Computed values

| Formula | Symmetry | Functional | Remark | Formation energy [eV per atom] |
|---|---|---|---|---|
| orthorhombic Rb₂Ag₂HfS₄ | C222 | HSE06 hybrid DFT | - | -1.2 |
| cubic ScCdNi₄ | F4̄3m | MACE-MPA-0 (machine-learned potential) | - | -0.4 |
| tetragonal CsAgH₃ | I4/mmm | BEEF-vdW | - | 0.0 |
| Rb2CaMgSb2 | P-4m2 | AM05+SOC | - | -0.7 |
| K2SiAs2 | Ibam | r2SCAN+D3(BJ) | doubtful: it includes the strain energy of another functional's geometry | -0.6 |
| Sc3CuNi2 | P4/mmm | HSE06 hybrid DFT | - | -0.4 |
| trigonal Ga₂Al₂P₃N | P3m1 | mBEEF | doubtful: it includes the strain energy of another functional's geometry | -0.5 |
| WCu5 | R32 | DFT-LDA | doubtful: it includes the strain energy of another functional's geometry | 0.4 |
| monoclinic Zn₂Ge₂P₃Sb | C2 | DFT (PBEsol) | - | -0.1 |
| monoclinic TiZrSi₂ | C2/m | HSE06 hybrid DFT | doubtful: it includes the strain energy of another functional's geometry | -0.5 |
| tetragonal MgNiGa | I4mm | HSE06 hybrid DFT | - | -0.3 |
| orthorhombic Ga₂Al₂N₃P | Cmm2 | mBEEF | - | -0.7 |